{"formula": "L12 TiPt3", "sg": "Pm-3m", "xc": "rMS-RPBEl", "avg. Fermi velocity vF [10⁵ m/s]": 2.864}
{"formula": "Cd₅Li₄", "sg": "#139", "xc": "PET-OMat-S (machine-learned potential)", "E_f [eV/atom]": -0.21}